Simulation summary

diamond cubic Si (space group Fd-3m), Pt on Si's site next to interstitial H, charge 0, spin 1/2, about Cs symmetry, nucleus: Si with 3 Si at 2.35 to 2.37 Å and 1 Pt at 2.38 Å, 2.38 Å from the atom with the most spin; r2SCAN on HSE06 geometries; spin density integrated over the atom's Voronoi cell: 0.013 electrons
3C-SiC (space group F-43m), Si_i, 3C polytype, charge +1, spin 1/2, about Cs symmetry, nucleus: Si with 3 C at 1.77 to 1.98 Å and 4 Si at 2.14 to 2.39 Å, part of the defect, 2.14 Å from the atom with the most spin; r2SCAN on HSE06 geometries (remark: this charge is never the stable one; the state is in doubt); spin density integrated over the atom's Voronoi cell: 0.023 electrons
HfO2 (space group Pca2_1), (Vac_O–Vac_O) defect complex, charge -1, spin 1/2, on the O site with 4 Hf at a mean 2.18 Å and the O site with 4 Hf at a mean 2.18 Å, about C1 symmetry, nucleus: Hf with 6 O at 2.04 to 2.23 Å, 3.84 Å from the atom with the most spin; HSE06 (remark: this charge is never the stable one; the electron may be partly the host's own); spin density integrated over the atom's Voronoi cell: 0.122 electrons; PAW-sphere s spin population of the atom: 0.002 electrons; p-projected spin magnetization within the atom's PAW sphere: 0.003 electrons; atomic d spin population ρ_d (PAW sphere): 0.066 electrons
α-quartz SiO2, (As_Si–As_Si) defect complex, charge +1, spin 1/2, about C1 symmetry, nucleus: Si with 4 O at 1.61 to 1.64 Å, 3.19 Å from the atom with the most spin; HSE06 (remark: this charge is never the stable one); spin density integrated over the atom's Voronoi cell: 0.008 electrons; PAW-sphere s spin population of the atom: 0.003 electrons; p-projected spin magnetization within the atom's PAW sphere: 0.005 electrons; atomic d spin population ρ_d (PAW sphere): 0.002 electrons